AgHg2BSe4 in I-4, No. 82, (001) biaxial strain, ε_∥ = +1.6%, ε_⊥ = 0 by DFT (PBEsol) (remark: without LO-TO splitting) => top optical phonon 518 cm⁻¹
LaSF (lanthanum fluorosulfide) in R-3m, No. 166 by LDA (VWN) (remark: doubtful: it includes the strain energy of another functional's geometry) => energy relative to the P4/nmm structure 150.1 meV/atom
WVGe in P4/nmm, No. 129 by r2SCAN meta-GGA => volume 14.5 Å³ per atom
Rb3CuI2 in Immm, No. 71 by HSE06 hybrid DFT => computed band gap 2.67 eV
Al6GaP3As4 in R3m, No. 160 by DFT (PBEsol) => energy of formation -0.47 eV per atom
W2VSi2Ge in Cmmm by LAK => density of states within about 0.2 eV of the Fermi level 0.617 states/eV per atom
BaMoAsO6 in P312 by rMS-RPBEl => volume 15.1 Å³ per atom
Ta2O5 in Cmmm, at 6 GPa by HLE17 => computed band gap 2.36 eV [measured: Ta2O5 (phase not stated): band gap = 4.0 eV (n-type)]
In4N3Sb in P3m1, No. 156 by r2SCAN+D3(BJ) => volume 19.6 Å³ per atom
TiV2MoO6 in R3, No. 146, +1.2% equibiaxial strain in (11-20) by HSE06 hybrid DFT (remark: doubtful) => computed band gap 1.21 eV
GaB3N3P in R3m, No. 160 by DFT (PBEsol) => shear modulus (Hill average) 138.8 GPa, Young's modulus (Hill average) 345.6 GPa, elastic constant C11 383.2 GPa, elastic constant C12 140.0 GPa, elastic constant C13 96.82 GPa, elastic constant C33 628.8 GPa
Ca3AlO in Pm-3m, No. 221 by DFT (PBEsol) => energy of formation -1.33 eV per atom
Pt2CuGa in P4/mmm, on the lattice of Pt2CuAl by r2SCAN meta-GGA => resistivity times mean free path, ρλ (in the basal plane) 23.97 10⁻¹⁶ Ω m², resistivity times mean free path, ρλ (along c) 15.62 10⁻¹⁶ Ω m²
Au5Sn2 in P4/mmm, No. 123 by r2SCAN+SOC => computed band gap 0.00 eV
Cu2STe in R3m, No. 160 by mBEEF => density of states within about 0.2 eV of the Fermi level 0.801 states/eV per atom, mean Fermi velocity 4.577 10⁵ m/s
Ca2HfZrSbP3 in Pm, No. 6, -0.5% equibiaxial strain in (001) by HSE06 hybrid DFT => computed band gap 0.00 eV
Ba4FeCuO6 in C2/m, No. 12 by r2SCAN meta-GGA (remark: doubtful: two programs disagree under PBEsol) => mean distance to the nearest neighbour 2.119 Å, lattice constant b 12.77 Å, mean distance from the Fe site to its 4 nearest neighbours 1.841 Å
Zn2SiO4 (zinc silicate) in I-42m, No. 121, [001] axis strained by +1%, remaining dimensions unchanged by HSE06 hybrid DFT => computed smallest direct gap 5.124 eV [measured: unstrained Zn2SiO4 (willemite, R-3): band gap = 5.4 eV]
W2MoAl in Ama2 by r2SCAN+SOC => computed band gap 0.00 eV
Rb2ZrCl6 in R-3, +3.6% biaxial strain in the (11-20) plane by HSEsol (remark: doubtful: the cells may differ in a second way, such as a distortion that only some of them made, so their differences needn't come from the stated change) => computed smallest direct gap 4.856 eV
Fe2AlB2 in Cmmm by DFT (PBEsol) => energy of formation -0.46 eV per atom
quaternary Heusler CrFeCoGa in F-43m by PET-OMat-S (machine-learned potential) => shear modulus (Hill average) 69.03 GPa, Young's modulus (Hill average) 183.1 GPa, elastic constant C11 219.5 GPa, elastic constant C12 153.6 GPa, elastic constant C44 112.7 GPa, Poisson's ratio (Hill average) 0.326
CdMgS2 in R3m, No. 160 by r2SCAN+SOC => volume 24.0 Å³ per atom
RhSc2AlS6 in R-3, No. 148 by HSE06 hybrid DFT => hole mass (harmonic mean over directions) 0.665 m_e, energy of mixing from RhAl3S6 and RhSc3S6 in the R-3 structure 38.77 meV/atom